First-principles data

TiTa3NbC4 (space group Cm, #8)
functional: HSE06
DOS within ~0.4 eV of EF: 0.305 states/eV per atom

EuCuGa3 (space group I4mm, #107), Pb-for-Ga substitution (5-fold site), substituted fraction x = 1/15
functional: PBEsol
remark: not the ground state
DOS within ~0.4 eV of EF: 1.512 states/eV per atom
spin polarization P close to the Fermi level: 77.56 %
net magnetic moment of the simulation cell (spin only): 34.2 Bohr magnetons
maximum site-projected spin moment: 6.723 Bohr magnetons

IrRh8 (space group I4/mmm, #139), neutral O interstitial, 27-atom supercell
functional: HSE06
DOS within ~0.4 eV of EF: 0.879 states/eV per atom

HfTiNi4 (space group F-43m, #216), neutral Ni vacancy, 24-atom supercell
functional: HSE06
DOS within ~0.4 eV of EF: 0.590 states/eV per atom

Ca3LaAl8 (space group R3m)
functional: rev-vdW-DF2
DOS within ~0.4 eV of EF: 0.533 states/eV per atom

La6GeSe5 (space group C2/m), I substituting for Se (site 3 of 3), 1 in 15
functional: r2SCAN
DOS within ~0.4 eV of EF: 0.519 states/eV per atom

La2NTe (space group Cccm, #66)
functional: HSE12s
DOS within ~0.4 eV of EF: 0.460 states/eV per atom

Si5C (space group P2/m, #10), B-for-C substitution, substituted fraction x = 1/4
functional: GFN1-xTB (tight binding)
DOS within ~0.4 eV of EF: 0.284 states/eV per atom

Sr3ZnN (space group Pm-3m)
functional: rev-vdW-DF2
DOS within ~0.4 eV of EF: 0.772 states/eV per atom

δ-WN (space group P-6m2, #187), As-for-W substitution, substituted fraction x = 1/18
functional: HSE06
remark: doubtful: this method may have relaxed the cell to another structure than the given one
DOS within ~0.4 eV of EF: 0.323 states/eV per atom

A15 Ta3Sn
functional: PBEsol
DOS within ~0.4 eV of EF: 1.020 states/eV per atom

Mo2Mn2CrFe (space group C2/m, #12)
functional: LDA
DOS within ~0.4 eV of EF: 1.289 states/eV per atom

PtNiCu3 (space group C2, #5)
functional: N12
DOS within ~0.4 eV of EF: 0.841 states/eV per atom

La2Au (space group Pnma), Ni substituting for Au, 1 in 8
functional: PBEsol
DOS within ~0.4 eV of EF: 1.017 states/eV per atom

La7Zr (space group Fm-3m, #225), Lu-for-La substitution (next to 12 La), substituted fraction x = 1/28
functional: SOGGA11
DOS within ~0.4 eV of EF: 1.572 states/eV per atom

Pt3In (space group P63/mmc)
functional: r²SCAN+SOC
DOS within ~0.4 eV of EF: 0.684 states/eV per atom